- 10H-SiC (space group P3m1, no. 156), (10$\bar{1}$0) surface plane, Si$_{2}$C$_{2}$ (out of Si$_{3}$C$_{3}$) termination above Si$_{4}$C$_{4}$, from the bulk band edges: DFT-r2SCAN electron affinity 3.48 eV [experiment: SiC (phase not stated): electron affinity = 4 eV]
- Hf(SeO4)2 (space group P-3m1): r2SCAN+rVV10 exfoliation energy 32.8 meV/Å², exfoliation energy 78 meV/atom, layer ionisation energy 9.58 eV, layer electron affinity 4.89 eV
- thallium copper sulfide TlCu$_{6}$S$_{4}$ (space group I4/mmm, no. 139), (1 0 5) surface plane, Cu termination above Cu, Cu and S: DFT-r2SCAN outer atoms move out from slab middle (Cu) -0.89 Å
- cubic NiP$_{2}$ (space group Pa$\bar{3}$, no. 205), (1 1 0) surface plane, P termination above Ni$_{2}$P$_{2}$: DFT-r2SCAN tensile surface stress averaged over directions 0.9 N/m